Computed values

Li6PtPb2 (P-62m)
functional: MACE-MPA-0 (machine-learned potential)
remark: without LO-TO splitting
maximum zone-center phonon frequency (no LO-TO splitting): 325 cm⁻¹

Hf1 Mo1 O5 (C2/m), -1.6% axial strain in the [100] direction
functional: PET-OMat-S (machine-learned potential)
remark: without LO-TO splitting
maximum zone-center phonon frequency (no LO-TO splitting): 913 cm⁻¹

Hf3VSi8 (C222)
functional: PET-OMat-S (machine-learned potential)
remark: without LO-TO splitting
maximum zone-center phonon frequency (no LO-TO splitting): 393 cm⁻¹

ordered GaTe0.5Se0.5, freestanding sheet, uniaxial strain εyy = +2%, y in-plane and ⊥ shortest lattice vector
functional: LDA
remark: without LO-TO splitting
maximum zone-center phonon frequency (no LO-TO splitting): 301 cm⁻¹